First-principles data

At the GGA-PBE level, a (11-20)-oriented surface of PbTaS2 in P6_3/mmc, #194 (thickness t = 8.4 Å) shows an electron work function of 3.96 eV.
At the r²SCAN level, InAl7N4P4 in Cm shows a formation enthalpy of -0.85 eV per atom.
According to HSE, a (100)-oriented surface of Pb6S5Se in C2/m, #12 (thickness t = 12.8 Å) has a VBM depth below vacuum of 4.93 eV.
At the HSE06@PBE level, the (001) surface of KNaTe in Pnma (9.2 Å film) shows an electron affinity χ of 1.46 eV.
According to r²SCAN, Ir3Y5 in P4/ncc, #130 has a formation enthalpy of -0.88 eV per atom.
At the MACE-MPA-0 (machine-learned potential) level, Ni2PdPtSi2 in P3m1, #156 shows a bulk modulus of 139 GPa.
According to GGA-PBEsol, a (100)-oriented surface of SnSi3 in Pmn2_1, #31 (H-terminated 6.0 Å slab) has a VBM depth below vacuum of 4.77 eV.
At the SevenNet-l3i5 (machine-learned potential) level, VMnO4 in Cmmm, #65 shows a bulk modulus of 208 GPa.